Simulation summary

Crystal; Space group; Case; Method; Result
MgWS4; P2/c; -3% biaxial strain in the (100) plane; r²SCAN; "maximum first-shell bond length around tungsten 2.544 Å; out-of-plane strain ε⊥ for the (100) orientation 3.341 %"
WO3; Pbcn; +0.5% uniaxial strain along [100]; HSE; "maximum first-shell bond length around tungsten 2.115 Å; mean ε_trans -0.069 %"
orthorhombic W3Rh5; Amm2; -; r²SCAN; maximum first-shell bond length around tungsten 2.810 Å
Nb3W2Mo; P2/m; +2.25% uniaxial strain along [001]; r²SCAN; "maximum first-shell bond length around tungsten 3.310 Å; mean ε_trans -0.799 %"
orthorhombic TiWPtAl3; Amm2; -2% [010] uniaxial strain; r²SCAN; "maximum first-shell bond length around tungsten 3.028 Å; mean ε_trans 0.787 %"
orthorhombic W2RuNi; Pmm2; +1% [001] uniaxial strain; r²SCAN; "maximum first-shell bond length around tungsten 2.804 Å; mean ε_trans -0.299 %"
monoclinic ZnWO4; P2/c; -2.4% [001] uniaxial strain; r²SCAN; "maximum first-shell bond length around tungsten 2.146 Å; mean ε_trans 0.915 %"
orthorhombic W5Ag; Cmmm; biaxial ε∥ = -2%, (001) plane; r²SCAN; "maximum first-shell bond length around tungsten 3.223 Å; out-of-plane strain ε⊥ for the (001) orientation 1.790 %"
orthorhombic TaW3Mo4; Pmmm; biaxial ε∥ = +1.5%, (100) plane; r²SCAN; "maximum first-shell bond length around tungsten 2.777 Å; out-of-plane strain ε⊥ for the (100) orientation -0.961 %"
monoclinic Cs2WO2S2; C2/c; -; r²SCAN; maximum first-shell bond length around tungsten 1.759 Å
W2SeS2Te; Cm; +0.5% uniaxial strain along [001]; r2SCAN+rVV10; "maximum first-shell bond length around tungsten 2.712 Å; mean ε_trans -0.119 %"
MnP-type WP; -; biaxial ε∥ = +1.5%, (001) plane; r²SCAN; "maximum first-shell bond length around tungsten 2.556 Å; out-of-plane strain ε⊥ for the (001) orientation -1.109 %"